## LiMo2O4 [Imma], (010) surface, on: anion, u: Mo 1.7
r2SCAN+U with 1.7 eV on Mo results
ΔE_H* (anion site): -0.20 eV

## As4CdGe2Mg(100) surface [I-4, tetragonal]
r2SCAN+rVV10 results
surface energy per unit area: 0.86 J/m^2

## C3NbTi2 [Pnma, orthorhombic]
DFT-PBEsol results
incompressibility: 287 GPa

## S2Sc3Se [Immm, orthorhombic], helium interstitial defect
DFT (r2SCAN) results
interstitial helium binding energy: -2.28 eV
ΔV_rel(He_i): 9.6 Å^3
Δμ_tot of the cell upon incorporation of a single He atom: 0.00 μB

## Sc2GeS4 [Pnma]
DFT (r2SCAN) results
formation energy per atom: -1.58 eV/atom

## CaNbO3 [Pnma], (120) surface
DFT (r2SCAN) results
WF: 2.51 eV

## BaLa2O4(100) surface [Pnma, orthorhombic]
r2SCAN+rVV10 results
surface energy per unit area: 0.97 J/m^2

## double perovskite strontium yttrium tantalate
DFT (r2SCAN) results
G-modulus: 80 GPa
modulus of elasticity in tension: 203 GPa

## BaLaO [P4/nmm]
r2SCAN+rVV10 results
mass density: 4.21 g/cm^3
E_compound − E_competing phases: 52 meV/atom
energy of cohesion: 5.14 eV/atom
density of states at the Fermi energy: 0.62 per eV per atom

## BiCaIn2 [P4/mmm, tetragonal]
RPBE results
remark: relaxed again to a volume 10% larger than its try's
ΔE(*H) − ΔE(*OH) (GGA-RPBE): 0.86 eV

## AuGe2As3 [Cc]
r2SCAN+rVV10 results
incompressibility: 71 GPa

## GaNi9Sr2 [Cmmm, orthorhombic]
DFT (r2SCAN) results
incompressibility: 123 GPa

## AgBiP2Se6 [R-3, rhombohedral]
r2SCAN+rVV10 results
magnetic moment: 0.00 Bohr magnetons per atom

## MgO5Zn4 [Cmc21, orthorhombic]
DFT (r2SCAN) results
average volume per atom: 11.8 Å³/atom

## Au6MgSc5 [Immm, orthorhombic]
r2SCAN+rVV10 results
formation energy per atom: -0.82 eV/atom

## Hf7O32ReZr8 [I-42m, tetragonal]
DFT (r2SCAN) results
average volume per atom: 11.1 Å³/atom

## InGa7Sb8 [F-43m], Be on Ga's site
a hydrogen-like model (on r2SCAN+rVV10's band mass) results
remark: a hydrogen-like estimate
ionization energy of the deepest defect level, measured from the nearer band edge: 0.02 eV
beryllium acceptor ionization energy: 0.02 eV

## Ag2HgSe2SnTe2 [P1, triclinic]
hybrid DFT (HSE06) results
computed band gap: 0.53 eV

## GeVO4 [I41md]
r2SCAN+U results
average volume per atom: 9.6 Å³/atom

## C32SbSi31V64 [P-6m2, hexagonal]
DFT-PBEsol results
formation energy per atom: -0.62 eV/atom

## AgSb2Y(111) surface [P4/nmm, tetragonal]
DFT (r2SCAN) results
surface energy per unit area: 0.76 J/m^2

## Ca3Ni4O32S8Sr [C2, monoclinic]
DFT-PBEsol results
average volume per atom: 12.1 Å³/atom

## Cu8Si [I4/mmm, tetragonal]
r2SCAN+rVV10 results
degree of elongation of the equilibrium particle shape: 1.02
flatness of the equilibrium crystal habit: 1
surface area fraction of the dominant form on the equilibrium crystal shape: 51 %
⟨γ⟩_Wulff: 1.856 J/m^2
formation energy of a 5-nanometer particle: 0.133 eV/atom
equilibrium crystal shape (ECS) sphericity Ψ: 0.95

## CuGaTe4Zn2 [I-42m, tetragonal]
DD-r2SCANH with spin-orbit coupling results
computed band gap: 1.51 eV

## CdMgSe2 [P-4m2, tetragonal], copper-on-cadmium substitution
r2SCAN+rVV10, against HSE06's band edges results
acceptor energy level E_A measured from the top of the valence band: 1.65 eV
ionization energy of the deepest defect level, measured from the nearer band edge: 0.85 eV
defect-related photoluminescence (PL) peak energy: 0.64 eV
classical energy barrier to non-radiative capture at the defect: 0.49 eV

## CuScS2 [P3m1], neutral S vacancy
DFT (r2SCAN) results
vacancy-induced change in total magnetic moment: 0.00 μB

## FeIn17Mo3O36 [P1, triclinic]
DFT (r2SCAN) results
formation energy per atom: -1.86 eV/atom

## scheelite-type SrMoO4 [I41/a], (001) surface
r2SCAN+rVV10 results
χ (semilocal DFT): 3.36 eV
depth of the valence band maximum below the vacuum level in semilocal DFT: 7.49 eV

## As4Ga2MgSn [I-4, tetragonal]
r2SCAN+rVV10 results
⟨γ⟩_Wulff: 0.83 J/m^2
surface area fraction of the dominant form on the equilibrium crystal shape: 58 %
flatness of the equilibrium crystal habit: 1
degree of elongation of the equilibrium particle shape: 1
equilibrium crystal shape (ECS) sphericity Ψ: 0.94
formation energy of a 5-nanometer particle: -0.238 eV/atom

## Ag16PdSn7Se16S8 [P1]
r2SCAN+rVV10 results
formation energy per atom: -0.23 eV/atom

## Ba6AgIn3 [P21/m]
r2SCAN+rVV10 results
incompressibility: 20 GPa

## Ga2SZr4 [Pbam, orthorhombic]
DFT (r2SCAN) results
average volume per atom: 20.8 Å³/atom